We ran PBEsol+D3(BJ) on BaSrO2 [R-3m, #166] and found that its lowest optical phonon at the zone centre (negative if imaginary) is 79.98 cm⁻¹ and its mean electronic relative permittivity is 4.147.
When AuCd [P6_3/mmc, #194] is calculated with r2SCAN, the lowest optical phonon at the zone centre (negative if imaginary) is 79.01 cm⁻¹.
We ran PET-OMat-S (machine-learned potential) on ZnO [F-43m] (-3% biaxial strain in the (110) plane) and found that its lowest optical phonon at the zone centre (negative if imaginary) is 375.9 cm⁻¹.
When hexagonal trisodium antimonide [P6_3/mmc, #194] is calculated with PET-OMat-S (machine-learned potential), the lowest optical phonon at the zone centre (negative if imaginary) is 41.35 cm⁻¹.
When HgCdSe2 [P3m1, #156] is calculated with r2SCAN, the lowest optical phonon at the zone centre (negative if imaginary) is 25.11 cm⁻¹.
We ran BLYP on HfGeO4 (hafnium germanate) [Cmmm, #65] and found that its lowest optical phonon at the zone centre (negative if imaginary) is 137.2 cm⁻¹, its mean electronic relative permittivity is 4.732 and its long-wavelength refractive index (mean over directions) is 2.175.
We ran PBEsol on a sheet of InGaSTe2 (on the lattice of InSbSTe2) and found that its lowest optical phonon at the zone centre (negative if imaginary) is -72.21 cm⁻¹.
We ran r2SCAN on TaBGe2 [P3m1, #156] and found that its lowest optical phonon at the zone centre (negative if imaginary) is 116.0 cm⁻¹.
When B3N2P [Imm2, #44] ([001], [100] shear strain component = +3%) is calculated with GFN1-xTB (tight binding), the lowest optical phonon at the zone centre (negative if imaginary) is 351.9 cm⁻¹.
When GeSi3C4 [P3m1, #156] (ε_biax = -0.5% in the (0001) plane) is calculated with PBEsol, the lowest optical phonon at the zone centre (negative if imaginary) is 146.1 cm⁻¹ and the mean electronic relative permittivity is 7.349.
When BaPb2Sb2 [Cmc2_1, #36] is calculated with PET-OMat-S (machine-learned potential), the lowest optical phonon at the zone centre (negative if imaginary) is 33.11 cm⁻¹.
When NbC [P-6m2] is calculated with PBE, the lowest optical phonon at the zone centre (negative if imaginary) is 477.4 cm⁻¹.
We ran SevenNet-l3i5 (machine-learned potential) on ScTiGa2O6 [R3, #146] and found that its lowest optical phonon at the zone centre (negative if imaginary) is 128.0 cm⁻¹.
When KNa2SbCl6 [P4/m, #83] is calculated with PET-MAD-S 1.6 (machine-learned potential), the lowest optical phonon at the zone centre (negative if imaginary) is -122.8 cm⁻¹.
We ran PET-OMat-S (machine-learned potential) on TiTaAg2 [P2/m] and found that its lowest optical phonon at the zone centre (negative if imaginary) is 42.76 cm⁻¹.
When Sc4AlBN6 [P3m1, #156] is calculated with PET-MAD-S 1.6 (machine-learned potential), the lowest optical phonon at the zone centre (negative if imaginary) is -287.7 cm⁻¹.
When RuCoNi2 [C2/m, #12] is calculated with SevenNet-l3i5 (machine-learned potential), the lowest optical phonon at the zone centre (negative if imaginary) is 102.9 cm⁻¹.
When half-Heusler lithium zinc nitride (ε_biax = +1.6% in the (110) plane) is calculated with PW91, the lowest optical phonon at the zone centre (negative if imaginary) is 283.3 cm⁻¹.
We ran PBE on NiAs-type PtSb [P63/mmc] (+2% biaxial strain in the (11-20) plane, other dimensions held) and found that its lowest optical phonon at the zone centre (negative if imaginary) is 41.26 cm⁻¹.
We ran PBE on Cd2SSe [P-4m2, #115] and found that its lowest optical phonon at the zone centre (negative if imaginary) is 46.52 cm⁻¹.
We ran PBE on Cu2Al3 [P-3m1] and found that its lowest optical phonon at the zone centre (negative if imaginary) is 116.9 cm⁻¹.
We ran PBE on TiW [Cmmm, #65] (uniaxial ε_[010] = +3%, ε_⊥ = 0) and found that its lowest optical phonon at the zone centre (negative if imaginary) is 142.4 cm⁻¹.
When TiAs (titanium monoarsenide) [Fm-3m, #225] ((001)-plane biaxial strain: -4.5%, cell clamped out of plane) is calculated with optB88-vdW, the lowest optical phonon at the zone centre (negative if imaginary) is 244.0 cm⁻¹.
When MoSi2-type FeAl2 is calculated with MACE-MPA-0 (machine-learned potential), the lowest optical phonon at the zone centre (negative if imaginary) is 227.7 cm⁻¹.
We ran PET-OMat-S (machine-learned potential) on Ge3Si5 [Pmm2, #25] and found that its lowest optical phonon at the zone centre (negative if imaginary) is 83.10 cm⁻¹.
When TiSiO4 [Cmmm] (+2.4% uniaxial strain along [100], other dimensions held) is calculated with PBE, the lowest optical phonon at the zone centre (negative if imaginary) is -142.6 cm⁻¹.
When AgCuCl2 [R3m] is calculated with PET-OMAD-S (machine-learned potential), the lowest optical phonon at the zone centre (negative if imaginary) is 26.29 cm⁻¹.
When WMoO6 [P4/nmm] (+1% biaxial strain in the (110) plane) is calculated with PBEsol, the lowest optical phonon at the zone centre (negative if imaginary) is -234.0 cm⁻¹.
When Nb2WO6 [P4_2/mnm, #136] is calculated with PET-OMat-S (machine-learned potential), the lowest optical phonon at the zone centre (negative if imaginary) is 106.3 cm⁻¹.
We ran MEAM (force field) on NiCu2 [I4/mmm, #139] (ε_biax = -0.8% in the (001) plane) and found that its lowest optical phonon at the zone centre (negative if imaginary) is 137.9 cm⁻¹.
When In2AlP3 [I-4m2, #119] is calculated with PBE+D3(BJ), the lowest optical phonon at the zone centre (negative if imaginary) is 61.24 cm⁻¹.
We ran PET-MAD-S 1.6 (machine-learned potential) on PdPtSbNa [P3m1, #156] and found that its lowest optical phonon at the zone centre (negative if imaginary) is 95.13 cm⁻¹.